IrRh2Pt (10-10) in R-3m, 7.8 Å film; DFT-HSE06; DOS near E_F (about ±0.2 eV): 0.919 states/eV per atom